We ran HSE12 on Nb2PbC in P63/mmc, No. 194 and found that its density of states within about 0.2 eV of the Fermi level is 0.298 states/eV per atom, its shear modulus (Hill average) is 77.27 GPa, its Young's modulus (Hill average) is 201.4 GPa, its elastic constant C11 is 265.0 GPa, its elastic constant C12 is 96.30 GPa and its elastic constant C13 is 142.9 GPa. We ran DFT (LDA) on GaSb3Se4Te2 in R3m and found that its density of states within about 0.2 eV of the Fermi level is 0.106 states/eV per atom. We ran DFT (LDA) on ordered GeS0.5SeTe0.5 in P3m1, No. 156 and found that its density of states within about 0.2 eV of the Fermi level is 0.435 states/eV per atom. When BaZnSnSi2 in I-4m2, No. 119 is calculated with hybrid DFT (HSE06), the density of states within about 0.2 eV of the Fermi level is 0.301 states/eV per atom. We ran DFT-PBEsol on stannite-type copper manganese tin selenide (-1% equibiaxial strain in (001)) and found that its density of states within about 0.2 eV of the Fermi level is 0.217 states/eV per atom, its spin polarisation near the Fermi level is 6.95 %, its largest spin moment on one atom is 3.997 μB, its energy relative to the unstrained cell is 0.951 meV/atom and its mean in-plane stress, positive in tension is -0.654 GPa. We ran TM on TiCoPtGa in I-4m2, No. 119 and found that its density of states within about 0.2 eV of the Fermi level is 0.341 states/eV per atom and its mean Fermi velocity is 2.355 10⁵ m/s. When CaLu2SbN in P4/mmm is calculated with DFT-PBEsol, the density of states within about 0.2 eV of the Fermi level is 0.737 states/eV per atom, the shear modulus (Hill average) is 46.36 GPa, the Young's modulus (Hill average) is 117.4 GPa, the elastic constant C11 is 178.6 GPa, the elastic constant C12 is 74.49 GPa and the elastic constant C13 is 39.83 GPa. We ran hybrid DFT (HSE06) on BaRh2O6 in P-31m, No. 162 and found that its density of states within about 0.2 eV of the Fermi level is 0.094 states/eV per atom, its shear modulus (Hill average) is 35.83 GPa, its Young's modulus (Hill average) is 95.76 GPa, its elastic constant C11 is 215.6 GPa, its elastic constant C12 is 130.3 GPa and its elastic constant C13 is 47.87 GPa. We ran DFT (LDA) on PtSnSb in Pmn21, No. 31 and found that its density of states within about 0.2 eV of the Fermi level is 0.339 states/eV per atom. We ran hybrid DFT (HSE06) on W3Rh in Pm-3m, No. 221 (using the W3Ag cell parameters) and found that its density of states within about 0.2 eV of the Fermi level is 0.833 states/eV per atom and its mean Fermi velocity is 6.310 10⁵ m/s. When Ta2CSi in Pmc21, No. 26 is calculated with DFT (r2SCAN), the density of states within about 0.2 eV of the Fermi level is 0.295 states/eV per atom. When PdCuAl2 in P4/mmm, No. 123 is calculated with rev-vdW-DF2, the density of states within about 0.2 eV of the Fermi level is 0.213 states/eV per atom and the mean Fermi velocity is 10.99 10⁵ m/s. We ran rev-vdW-DF2 on GeSnS3Te in P3m1 and found that its density of states within about 0.2 eV of the Fermi level is 0.383 states/eV per atom. When ordered Mg0.75Cd0.125Zn0.125 in I4/mmm, No. 139 is calculated with DFT-PBEsol, the density of states within about 0.2 eV of the Fermi level is 0.378 states/eV per atom. When Mg2Ni3Si in R-3m, No. 166 is calculated with DFT (r2SCAN), the density of states within about 0.2 eV of the Fermi level is 0.368 states/eV per atom. We ran DFT-PBEsol on ZrNbAl in P63/mmc, No. 194 and found that its density of states within about 0.2 eV of the Fermi level is 0.449 states/eV per atom, its shear modulus (Hill average) is 67.96 GPa, its Young's modulus (Hill average) is 175.1 GPa, its elastic constant C11 is 236.5 GPa, its elastic constant C12 is 119.2 GPa and its elastic constant C13 is 52.52 GPa. When hexagonal diamond tin in P63/mmc, No. 194 (-0.5% equibiaxial strain in (0001)) is calculated with SCAN, the density of states within about 0.2 eV of the Fermi level is 0.052 states/eV per atom. When ScZrNi2 in Fm-3m, No. 225 is calculated with DFT-PBEsol, the density of states within about 0.2 eV of the Fermi level is 0.877 states/eV per atom, the mean Fermi velocity is 3.801 10⁵ m/s, the shear modulus (Hill average) is 44.23 GPa, the Young's modulus (Hill average) is 119.6 GPa, the elastic constant C11 is 189.8 GPa and the elastic constant C12 is 107.8 GPa. When Ta3Ru in P4/mmm, No. 123 is calculated with HSE03, the density of states within about 0.2 eV of the Fermi level is 0.299 states/eV per atom and the mean Fermi velocity is 7.400 10⁵ m/s. When beta-W-type Nb3In (+1% biaxial strain parallel to (110), zero out-of-plane strain) is calculated with hybrid DFT (HSE06), the density of states within about 0.2 eV of the Fermi level is 1.251 states/eV per atom, the energy relative to the unstrained cell is 3.451 meV/atom and the mean in-plane stress, positive in tension is 2.986 GPa. When AuSn in P6/mmm, No. 191 is calculated with vdW-DF2, the density of states within about 0.2 eV of the Fermi level is 0.565 states/eV per atom. When YRuCu in Imma is calculated with DFT (r2SCAN), the density of states within about 0.2 eV of the Fermi level is 0.583 states/eV per atom. We ran SCAN+rVV10 on TiNiSi4 in P4/mmm, No. 123 (-0.8% equibiaxial strain in (100)) and found that its density of states within about 0.2 eV of the Fermi level is 0.347 states/eV per atom, its energy relative to the unstrained cell is 1.498 meV/atom and its mean in-plane stress, positive in tension is -2.537 GPa. When MnRh2Ga in Fm-3m, No. 225 (-0.75% strain applied along the [001] axis) is calculated with DFT (r2SCAN), the density of states within about 0.2 eV of the Fermi level is 0.585 states/eV per atom, the mean Fermi velocity is 3.179 10⁵ m/s, the spin polarisation near the Fermi level is 62.70 %, the largest spin moment on one atom is 3.844 μB, the energy relative to the unstrained cell is 0.443 meV/atom and the uniaxial stress, positive in tension is -1.412 GPa. When SrLuZn2Ga2 in P-3m1, No. 164 is calculated with hybrid DFT (HSE06), the density of states within about 0.2 eV of the Fermi level is 0.330 states/eV per atom. When Nb4Ni in Fmmm, No. 69 (at p = 8 GPa) is calculated with DFT (r2SCAN), the density of states within about 0.2 eV of the Fermi level is 0.917 states/eV per atom. We ran hybrid DFT (HSE06) on Lu2CrAuC in P4/mmm, No. 123 (at p = 4 GPa) and found that its density of states within about 0.2 eV of the Fermi level is 0.295 states/eV per atom and its spin polarisation near the Fermi level is 1.66 %. We ran DFT-PBEsol on ordered Ga0.8Al0.2P0.4Sb0.6 in R3m, No. 160 and found that its density of states within about 0.2 eV of the Fermi level is 0.030 states/eV per atom. When ZrNbSe4 in I-4m2, No. 119 (-1.5% strain applied along the [001] axis) is calculated with hybrid DFT (HSE06), the density of states within about 0.2 eV of the Fermi level is 0.316 states/eV per atom. When CuIn in P63/mmc, No. 194 is calculated with DFT (LDA), the density of states within about 0.2 eV of the Fermi level is 0.429 states/eV per atom and the mean Fermi velocity is 10.25 10⁵ m/s. When Ca2HgCuP2 in P-6m2, No. 187 is calculated with DFT (r2SCAN), the density of states within about 0.2 eV of the Fermi level is 0.434 states/eV per atom. We ran hybrid DFT (HSE06) on CoPdNi2N in P4/mmm, No. 123 and found that its density of states within about 0.2 eV of the Fermi level is 0.107 states/eV per atom, its spin polarisation near the Fermi level is -44.45 % and its largest spin moment on one atom is 2.435 μB.